Simulation summary

Q: What does rev-vdW-DF2 give for a two-dimensional crystal of In₆Se₅S (remark: doubtful)?
A: The ionization potential is 6.15 eV.

Q: What does HSE06@PBE give for a two-dimensional crystal of GeTe?
A: The ionization potential is 4.38 eV.

Task: estimate the DFT (PBE) result for a two-dimensional crystal of YInTe₂Cl₂ (remark: doubtful).
Answer: ionization potential 5.76 eV

Task: estimate the HSE06@PBE result for a sheet of HfZrSe4 (+2.4% biaxial strain in its plane).
Answer: ionization potential 6.15 eV

Q: What does SCAN give for a two-dimensional crystal of WS₂ (tungsten sulfide)?
A: The ionization potential is 5.93 eV.

Q: What does DFT (LDA) give for a sheet of YOBr (on the lattice of SbOBr)?
A: The ionization potential is 7.66 eV.

Q: What does revPBE give for a two-dimensional crystal of SnSb₂S₂Te₂ (+4% equibiaxial in-plane strain) (remark: doubtful)?
A: The ionization potential is 5.19 eV.

Q: What does DFT (PBEsol) give for a two-dimensional crystal of BiTeCl (uniaxial strain of +1.6% parallel to the shortest primitive vector) (remark: doubtful)?
A: The ionization potential is 5.90 eV.

Task: estimate the DFT (PBE) result for a two-dimensional crystal of MoSTe (remark: doubtful).
Answer: ionization potential 4.39 eV

Q: What does DFT (LDA) give for a sheet of GeBiSbTe4 (remark: doubtful)?
A: The ionization potential is 4.54 eV.

Task: estimate the HSE06@PBE result for a two-dimensional crystal of ordered SnS₁.₂₅Se₀.₇₅ (+4.8% equibiaxial in-plane strain) (remark: doubtful).
Answer: ionization potential 6.98 eV

Q: What does DFT (PBEsol) give for a two-dimensional crystal of Ga₈Te₂Se₅S?
A: The ionization potential is 5.61 eV.